Crystal, Space group, System, Method, Result
Mg5Cr7O16, Cmm2, -, r2SCAN, ρ_calc 4.26 g/cm^3; atomization energy per atom 5.44 eV/atom; density of states at the Fermi energy 0.144 per eV per atom
ordered Ge₀.₇₅Si₀.₂₅O₂, P3₂21, -, r2SCAN, magnetic moment 0.00 μB/atom
GeSi₁₁C₁₂, Pmc2₁, "(010) face, against: water", band alignment in G0W0 (on r2SCAN's bands), "G0W0 ionization potential 6.34 eV; electron affinity from one-shot GW 2.97 eV; G0W0 driving force for photocatalytic hydrogen evolution at pH 7 1.05 eV; hole driving force for water oxidation (G0W0, pH 7) 1.09 eV; lower of the G0W0 driving forces for HER and OER on the most stable facet at pH 7 1.05 eV"
CaY₂MgAl₂Hf₂O₁₂, I-42d, -, HSE06, computed bandgap 6.62 eV